Calculated properties

With LDA, we obtain for Cs₃IBr₂ (#187) a C13 of 13.20 GPa, a C33 of 29.63 GPa, a C44 of 11.38 GPa, a ν_H of 0.357, a longitudinal sound velocity v_l (polycrystalline) of 2.326 km s⁻¹ and a v_t (polycrystal) of 1.097 km s⁻¹.
With PBEsol, we obtain for WTiLi₂O₆ (#146) (remark: doubtful: it includes the strain energy of another functional's geometry) an enthalpy of formation of -2.51 eV per atom.